First-principles data

| Crystal | Symmetry | Functional | Result |
|---|---|---|---|
| V₄Mn₂Fe₃ | P-3m1 | r2SCAN | V 3d orbital occupancy per atom 3.9; occupied V 3d band centre relative to E_F -2.29 eV; Mn 3d orbital occupancy per atom 5.8; occupied Mn 3d band centre relative to E_F -2.69 eV; Fe 3d orbital occupancy per atom 6.7; occupied Fe 3d band centre relative to E_F -3.06 eV |
| RbKBeH₄ | Cmcm | r2SCAN | Rb 4p orbital occupancy per atom 6.0; barycentre of the filled part of the Rb 4p band referenced to the valence band edge E_v -9.69 eV; K 3p orbital occupancy per atom 6.0; barycentre of the filled part of the K 3p band referenced to the valence band edge E_v -12.65 eV; H 1s orbital occupancy per atom 1.2; barycentre of the filled part of the H 1s band referenced to the valence band edge E_v -1.13 eV |
| BaTa(PO₄)₂ | C2/m | r2SCAN | O 2p orbital occupancy per atom 4.9; barycentre of the filled part of the O 2p band referenced to the valence band edge E_v -6.40 eV |
| ZrRhP | P21/m | r2SCAN | Zr 4d orbital occupancy per atom 3.1; occupied Zr 4d band centre relative to E_F -3.21 eV; Rh 4d orbital occupancy per atom 8.2; occupied Rh 4d band centre relative to E_F -3.31 eV; P 3p orbital occupancy per atom 3.6; occupied P 3p band centre relative to E_F -5.06 eV |
| BaYPdS₃ | Cmcm | r2SCAN | Ba 5p orbital occupancy per atom 6.0; occupied Ba 5p band centre relative to E_F -12.75 eV; Y 4d orbital occupancy per atom 1.9; Pd 4d orbital occupancy per atom 9.1; occupied Pd 4d band centre relative to E_F -2.53 eV; S 3p orbital occupancy per atom 4.9 |
| Pd₅Au₆ | Cmmm | r2SCAN | Pd 4d orbital occupancy per atom 9.4; occupied Pd 4d band centre relative to E_F -2.04 eV; Au 5d orbital occupancy per atom 9.7; occupied Au 5d band centre relative to E_F -3.58 eV |
| Ta₃MnRu₂ | Cmmm | r2SCAN | Ta 5d orbital occupancy per atom 3.9; occupied Ta 5d band centre relative to E_F -3.44 eV; Mn 3d orbital occupancy per atom 6.0; occupied Mn 3d band centre relative to E_F -2.09 eV; Ru 4d orbital occupancy per atom 7.3; occupied Ru 4d band centre relative to E_F -3.72 eV |
| YScIn2 | P4/mmm | r2SCAN | In 5p orbital occupancy per atom 2.3; occupied In 5p band centre relative to E_F -2.33 eV |
| NiZnGe | F-43m | r2SCAN | Ge 4p orbital occupancy per atom 3.3; occupied Ge 4p band centre relative to E_F -3.53 eV |
| Sc3C2F | Immm | r2SCAN | Sc 3d orbital occupancy per atom 1.7; occupied Sc 3d band centre relative to E_F -2.60 eV; C 2p orbital occupancy per atom 3.5; occupied C 2p band centre relative to E_F -1.77 eV; F 2p orbital occupancy per atom 5.6; occupied F 2p band centre relative to E_F -8.24 eV |
| TlMgNpCl₆ | P-31c | r²SCAN+U | Tl 6s orbital occupancy per atom 2.0; barycentre of the filled part of the Tl 6s band referenced to the valence band edge E_v -4.01 eV; Tl 6p orbital occupancy per atom 0.6; Np 6d orbital occupancy per atom 1.6; Np 5f orbital occupancy per atom 4.2; barycentre of the filled part of the Np 5f band referenced to the valence band edge E_v -0.19 eV |
| ZrOsAs | P-62m | r2SCAN | As 4p orbital occupancy per atom 3.6; occupied As 4p band centre relative to E_F -5.29 eV |
| Ag₄MnGe₂S₇ | Cc | r2SCAN | Ag 4d orbital occupancy per atom 9.8; barycentre of the filled part of the Ag 4d band referenced to the valence band edge E_v -2.99 eV; Mn 3d orbital occupancy per atom 5.3; barycentre of the filled part of the Mn 3d band referenced to the valence band edge E_v -2.75 eV; Ge 4s orbital occupancy per atom 1.2; barycentre of the filled part of the Ge 4s band referenced to the valence band edge E_v -10.49 eV |
| ZnIn₂ | I4/mcm | r2SCAN | Zn 3d orbital occupancy per atom 10; occupied Zn 3d band centre relative to E_F -7.84 eV; In 5s orbital occupancy per atom 1.4; occupied In 5s band centre relative to E_F -4.79 eV; In 5p orbital occupancy per atom 2.1; occupied In 5p band centre relative to E_F -3.70 eV |
| Ba₃LaNb₃O₁₂ | R3m | r2SCAN | Nb 4d orbital occupancy per atom 2.6; barycentre of the filled part of the Nb 4d band referenced to the valence band edge E_v -3.26 eV; O 2p orbital occupancy per atom 5.0; barycentre of the filled part of the O 2p band referenced to the valence band edge E_v -1.85 eV |
| Y₃Zn₃Ge | Imm2 | r2SCAN | Ge 4p orbital occupancy per atom 3.6; occupied Ge 4p band centre relative to E_F -2.58 eV |
| monoclinic KH₂PO₄ | P2₁ | r2SCAN | K 3p orbital occupancy per atom 6.0; barycentre of the filled part of the K 3p band referenced to the valence band edge E_v -10.64 eV; H 1s orbital occupancy per atom 0.4; barycentre of the filled part of the H 1s band referenced to the valence band edge E_v -7.39 eV; P 3p orbital occupancy per atom 1.1; barycentre of the filled part of the P 3p band referenced to the valence band edge E_v -4.92 eV |
| V₃PtBe₈ | P3m1 | r2SCAN | V 3d orbital occupancy per atom 3.8; occupied V 3d band centre relative to E_F -1.45 eV; Pt 5d orbital occupancy per atom 8.7; occupied Pt 5d band centre relative to E_F -4.85 eV |
| C₆H₆MnO₆S | Pnma | r²SCAN+rVV10 | Mn 3d orbital occupancy per atom 5.2; barycentre of the filled part of the Mn 3d band referenced to the valence band edge E_v -1.65 eV; H 1s orbital occupancy per atom 0.5; barycentre of the filled part of the H 1s band referenced to the valence band edge E_v -7.83 eV; C 2p orbital occupancy per atom 2.3; barycentre of the filled part of the C 2p band referenced to the valence band edge E_v -5.72 eV |
| Mn₂Pd₃O₈ | C2/m | r²SCAN+U | Mn 3d orbital occupancy per atom 5.1; barycentre of the filled part of the Mn 3d band referenced to the valence band edge E_v -2.41 eV; Pd 4d orbital occupancy per atom 7.9; barycentre of the filled part of the Pd 4d band referenced to the valence band edge E_v -4.17 eV; O 2p orbital occupancy per atom 4.9; barycentre of the filled part of the O 2p band referenced to the valence band edge E_v -3.78 eV |
| Zr₂GaC | R-3m | r2SCAN | C 2p orbital occupancy per atom 3.3; occupied C 2p band centre relative to E_F -3.19 eV |
| Y5Pd2Sn | I4/mcm | r2SCAN | Sn 5p orbital occupancy per atom 3.3; occupied Sn 5p band centre relative to E_F -2.15 eV |
| BaPt₃GeP | Cmcm | r2SCAN | Ba 5p orbital occupancy per atom 6.0; occupied Ba 5p band centre relative to E_F -13.78 eV; Pt 5d orbital occupancy per atom 9.0; occupied Pt 5d band centre relative to E_F -3.58 eV; Ge 4s orbital occupancy per atom 1.5; occupied Ge 4s band centre relative to E_F -9.39 eV |
| NiV₂Se₆ | C2/m | r²SCAN+rVV10 | Ni 3d orbital occupancy per atom 8.7; occupied Ni 3d band centre relative to E_F -2.00 eV; V 3d orbital occupancy per atom 3.9; occupied V 3d band centre relative to E_F -2.32 eV; Se 4p orbital occupancy per atom 4.3; occupied Se 4p band centre relative to E_F -3.37 eV |